Calculated properties

We ran PBEsol on Sc2TaNbO8 (scandium tantalum niobium oxide) [Pnc2] (at 8 GPa) and found that its computed smallest direct gap is 3.163 eV. When Ag3Cu intermetallic [Pmmn] is calculated with PBEsol, the elastic Debye temperature is 243.9 K.